Within r2SCAN+rVV10, Pt₂TeS₆ [P3̄1m] is found to have a zz component of the Te electric-field-gradient tensor in its principal axis system of 11.9 ×10²¹ V/m², a (V_xx − V_yy)/V_zz at the Te site of 0.00, a zz component of the S electric-field-gradient tensor in its principal axis system of 5.29 ×10²¹ V/m², a (V_xx − V_yy)/V_zz at the S site of 0.69, a magnitude of the S quadrupole coupling constant of 8.88 MHz and a maximum sulfur nuclear quadrupole resonance (NQR) frequency of 4.78 MHz.

Within r²SCAN, AlPaGeO6 [P-31c] is found to have a zz component of the Ge electric-field-gradient tensor in its principal axis system of 0.96 ×10²¹ V/m², a (V_xx − V_yy)/V_zz at the Ge site of 0.00, a magnitude of the Ge quadrupole coupling constant of 4.57 MHz, a maximum germanium nuclear quadrupole resonance (NQR) frequency of 0.761 MHz, a zz component of the O electric-field-gradient tensor in its principal axis system of 5.64 ×10²¹ V/m² and a (V_xx − V_yy)/V_zz at the O site of 0.92.